Computed values

According to SevenNet-l3i5 (machine-learned potential), monoclinic TiSiCO6 in P2 (remark: doubtful: the cell and its end members may not have kept one structure) has a ΔH_mix relative to TiSi2O6 (C222) and TiC2O6 (C222) of -7.784 meV/atom.
According to PET-OMat-S+D3(BJ) (machine-learned potential), Sr2AlIn3S8 in Pm has a B0 of 38 GPa.